Computed values

crystal; space group; experiment; method; remark; result
CsMo(SO4)2; P-3; -; DFT-HSE06; -; computed E_g (direct) 4.75 eV
K2Cd3Te4; No. 62; K2Cd3Te4 (phase not stated): band gap 2.26 eV; DFT-HSE06; -; "computed E_g (direct) 2.36 eV; computed band gap with SOC 2.11 eV; computed lowest direct bandgap including spin-orbit interaction 2.11 eV"
Ba5SrTe6; No. 12; -; DFT-HSE06; -; "computed E_g (direct) 2.73 eV; computed band gap with SOC 2.02 eV; computed lowest direct bandgap including spin-orbit interaction 2.47 eV"
K4SnTe2Se2; No. 62; -; DFT-HSE06; -; "computed E_g (direct) 2.42 eV; computed band gap with SOC 2.29 eV; computed lowest direct bandgap including spin-orbit interaction 2.29 eV"
Cr5O12; No. 60; -; DFT-HSE06; -; computed E_g (direct) 3.10 eV
SrB2Br8; No. 15; -; r²SCAN+rVV10; -; computed E_g (direct) 4.77 eV
Ba2BeNpS5; No. 36; -; DFT-HSE06; -; computed E_g (direct) 2.62 eV
DyAgZrS4; Imma; -; DFT-HSE06; 4f levels left out; computed E_g (direct) 1.43 eV
Ra2CuO2Cl; R-3m; -; DFT-HSE06; -; "computed E_g (direct) 3.75 eV; computed band gap with SOC 3.52 eV; computed lowest direct bandgap including spin-orbit interaction 3.72 eV"
C4H12Cu2F4N2O4; C2/c; -; DFT-HSE06; -; computed E_g (direct) 4.20 eV
Ac(SeO4)Cl; C2/m; -; DFT-r2SCAN; -; "computed E_g (direct) 3.97 eV; computed band gap with SOC 3.96 eV"
KNa2RuCl6; No. 146; -; DFT-HSE06; -; computed E_g (direct) 2.19 eV
BiCu2AlSe4; No. 121; -; DFT-HSE06; -; "computed E_g (direct) 1.46 eV; computed band gap with SOC 0.40 eV; computed lowest direct bandgap including spin-orbit interaction 1.07 eV"
Tl2Ag2ZrS4; No. 12; -; DFT-HSE06; -; "computed E_g (direct) 1.52 eV; computed band gap with SOC 1.44 eV; computed lowest direct bandgap including spin-orbit interaction 1.52 eV"
Ca2LaTaO6; No. 7; -; DFT-HSE06; -; "computed E_g (direct) 5.92 eV; computed band gap with SOC 5.73 eV; computed lowest direct bandgap including spin-orbit interaction 5.87 eV"
O1-cobalt dioxide; No. 164; -; GW (G0W0 from HSE06); -; "computed E_g (direct) 2.35 eV; computed band gap with SOC 2.00 eV; quasiparticle weight at the valence band maximum 0.72; renormalisation factor Z at the conduction-band minimum 0.70"
ordered Mg0.5Zn0.5Se; No. 31; -; DFT-HSE06; -; "computed E_g (direct) 2.98 eV; computed band gap with SOC 2.86 eV; computed lowest direct bandgap including spin-orbit interaction 2.86 eV"
Cs2KMg2F7; No. 139; -; DFT-HSE06; -; "computed E_g (direct) 8.84 eV; computed band gap with SOC 8.60 eV"
Na2UO3; C2/m; -; DFT-HSE06; -; computed E_g (direct) 2.64 eV
CaVP2O7; No. 2; -; DFT-HSE06; -; computed E_g (direct) 4.23 eV
CsCr(CO3)2; No. 148; -; DFT-HSE06; -; computed E_g (direct) 4.75 eV
K2BiSbS4; P2/m; -; r²SCAN+rVV10; -; "computed E_g (direct) 1.69 eV; computed band gap with SOC 0.99 eV"
Cs2Rb2PtO4; No. 12; -; DFT-HSE06; -; computed E_g (direct) 1.48 eV
NH4BPO4F; No. 198; -; DFT-HSE06; -; "computed E_g (direct) 7.86 eV; computed band gap with SOC 7.81 eV"
ZnCr(BO3)2; R-3; -; DFT-HSE06; -; computed E_g (direct) 2.21 eV
Rb2K3AtO6; C2/m; -; DFT-HSE06; -; "computed E_g (direct) 2.67 eV; computed band gap with SOC 2.68 eV; computed lowest direct bandgap including spin-orbit interaction 2.71 eV"
Ag2TiSiO5; P4/nmm; -; DFT-HSE06; -; "computed E_g (direct) 3.04 eV; computed band gap with SOC 3.03 eV"
Na2SeO4; Cmcm; -; DFT-r2SCAN; -; computed E_g (direct) 4.46 eV
RbSc(SeO3)(SeO4); No. 166; -; DFT-HSE06; -; "computed E_g (direct) 5.75 eV; computed band gap with SOC 5.55 eV"
C19H14FN3O3; No. 2; -; r²SCAN+rVV10; -; computed E_g (direct) 2.72 eV
SmBr3; Cmcm; -; DFT-HSE06; 4f levels left out; computed E_g (direct) 3.90 eV
CsRb2PaCl8; No. 10; -; r²SCAN+rVV10; -; "computed E_g (direct) 0.68 eV; computed band gap with SOC 0.52 eV"